DFT results

| Crystal | Symmetry | Functional | Formation energy per atom [eV per atom] |
|---|---|---|---|
| monoclinic TiMnO3F | No. 9 | r2SCAN+U | -2.8 |
| rhombohedral Nb3SbS6 | No. 160 | r2SCAN+rVV10 | -1.1 |
| hexagonal MoGe3P5 | No. 194 | r2SCAN+rVV10 | -0.1 |
| trigonal Li3KS2 | No. 164 | DFT (r2SCAN) | -1.4 |